GGA-PBEsol gives rock-salt TiN [Fm-3m] (+1.6% uniaxial strain along [111], other dimensions held) a near-Fermi-level density of states (DOS, window half-width ≈ 0.2 eV) of 0.415 states/eV per atom, a Fermi velocity averaged over the Fermi surface of 7.120 10⁵ m/s, an E(ε) − E(0) of 3.626 meV atom⁻¹ and a σ_uniaxial (tensile > 0) of 8.209 GPa.
SevenNet-l3i5 (machine-learned potential) gives ordered Hf0.5Ti0.5O2 [P-4m2] an atomic volume of 10.7 A^3/atom.
r²SCAN gives AlBP2 [P-4m2] an atomic volume of 15.8 A^3/atom.
PBEsol+D3(BJ) predicts that greenockite (cadmium sulphide) has a relative energy vs. the sphalerite-type polymorph of -0.91 meV atom⁻¹.